First-principles data

c-In2O3, pair made of gallium substituting for indium and magnesium substituting for indium, charge 0, spin 1/2, on the In site with 6 O at a mean 2.18 Å and the In site with 6 O at a mean 2.19 Å, about C1 symmetry, nucleus: In with 6 O at 2.11 to 2.33 Å, 2.33 Å from the atom with the most spin by HSE06 (remark: a lower, rearranged state exists; the isotropic part lacks core polarization) => ¹¹⁵In HFC tensor principal value closest to zero -48.9 MHz, principal ¹¹⁵In hyperfine coupling constant of intermediate magnitude -50.1 MHz, principal ¹¹⁵In hyperfine coupling constant of largest magnitude -57.0 MHz
cubic InP in F-43m, no. 216, antisite indium on the phosphorus sublattice, charge +1, spin 3/2, about Td symmetry, nucleus: In with 4 In at 2.84 to 2.85 Å, part of the defect and with the most spin by HSE06 (remark: the isotropic part lacks core polarization) => ¹¹⁵In HFC tensor principal value closest to zero -233 MHz, principal ¹¹⁵In hyperfine coupling constant of intermediate magnitude -233 MHz, principal ¹¹⁵In hyperfine coupling constant of largest magnitude -233 MHz